First-principles data

- the reaction Ir(C2H4)2(acac)* → Ir(CH3C(O)CC(CH3)O)(C2H4)2* + H* on Ir(111) precovered with 5.0 C2H5 per nm², 1.61 nm² cell, acac: acetylacetonate: RPBE//rev-vdW-DF2 (remark: the barrier may be far too high, as the top wasn't joined to the reactant; no saddle, as the path falls straight to the products; the reactant is unbound in this method, so this means little) E_max(proposed path) − E(adsorbed reactant) 5.60 eV
- α-cristobalite SiO2(101) with single silanols (one OH per surface Si) at 4.9 per nm², reaction O-Si(OEt)3* + H2O → O-Si(OH)(OEt)2* + EtOH (co-reactant's ligand exchange; following O-H* + Si(OEt)4 → O-Si(OEt)3* + EtOH; the grafted Si is bonded to one O of the surface), 1.63 nm² surface cell: transition-state theory on r2SCAN+rVV10 (remark: this method missed its lab check on barriers; a higher saddle may lie on the way) lg(k/s⁻¹), adsorbed state → TS, at 300 °C 1.6, lg(k/s⁻¹), adsorbed state → TS, at 400 °C 3.0
- amorphous In-Ga mixed oxide with a molar In-to-Ga ratio of 1:1, O atom (bonded to 3 Ga at 1.82 to 1.88 Å), defect-free, melt-quenched sample 8: r2SCAN with semicore states (remark: such values missed their lab check; a learned potential made the glass) ¹⁷O NMR quadrupolar coupling parameter C_Q 5.42 MHz
- aqueous-phase conversion of [Fe(C6H5O2)(H2O)4]⁺ to [Fe(C6H4O2)(H2O)4] with release of H⁺, ligand, in any protonation state: catecholate: PBE0-D3(BJ)/SMD//B3LYP-D4 with no outer waters and a literature proton hydration energy (remark: the same calculation in ωB97M-V/SMD missed its lab check; the method's mean absolute error on like measurements is 4.1 log units) acid ionization constant (pK_a) at 25 °C 9.2
- amorphous Ga-Zn-O (Ga:Zn = 1:2) containing one interstitial O2 molecule, charge -1, as a superoxide ion, with O bonded to Zn at 2.12 Å, Zn at 2.14 Å, and O bonded to Ga at 2.14 Å: DFT (r2SCAN) (remark: a learned potential made the glass) O–O bond distance 1.333 Å, maximum harmonic wavenumber ν̃_max of the defect atoms, host held fixed 1148 cm^-1, mean atoms-in-molecules (AIM) charge of that oxygen -0.40 e
- CH3NC(CH3)N adsorbate on NiAl(100), Al-terminated: rev-vdW-DF2 nearest surface Al distance from adsorbate N 1.92 Å, d_max(C-N) within the adsorbate 1.47 Å, internal C-C bond length of the adsorbate 1.51 Å
- CC(O)CC(CF2)O* dissociating to CCCC(CF2)O* + O* on Al/Cu-terminated η2-CuAl(001) (b < c < a): RPBE//rev-vdW-DF2 (remark: not checked against measurements) reaction energy with each species adsorbed separately -0.70 eV
- Ta (Im-3m, #229), F interstitial at a ⟨100⟩ edge dislocation, b = ⟨100⟩, line direction ⟨011⟩, slip plane (011), defect spacing of 9.3 Å along the line: DFT (PBEsol) shortest interatomic distance to F in the bulk crystal 2.06 Å, Löwdin partial charge of F in bulk material -0.29 e